Crystal  Space group  System  Theory  Volume [Å^3/atom]
In$_{4}$AsPSb$_{2}$  Pc  superlattice period 2 + 2  r²SCAN  31.1
In2GaAlAs2P2  Pm  2 + 2 superlattice  PBEsol  24.0
1T-hafnium(IV) selenide  -  -  PET-OMAD-S+D3(BJ) (machine-learned potential)  22.5
intermetallic Y$_{2}$Ag$_{2}$MgSn  P3m1  superlattice period 1 + 1  PBE  24.2
TiPt$_{2}$NiSi$_{4}$ (titanium platinum nickel silicide)  Pm  -  MACE-MPA-0 (machine-learned potential)  14.6
BaZnNF  P4/nmm  -  PET-MAD-S 1.6 (machine-learned potential)  16.1
intermetallic ZrTiTa$_{2}$W$_{2}$  Pmma  superlattice period 1 + 1  r²SCAN  18.0
Sn2SiGe  P2/m  1 + 1 superlattice  PET-OMAD-S (machine-learned potential)  27.6